Q: What does PBEsol give for the bcc Mo(110) / 7.8 O atoms per nm² / fcc Cu(111) junction (listed from the bottom up, matched at 11:14 surface cells, strained by up to 1.7%, each crystal's close-packed rows turned from the last one's by 4°) (remark: the same calculation in r2SCAN missed its lab check; an idealized interface)?
A: The work of separation at the weakest cut is 1.91 J m⁻².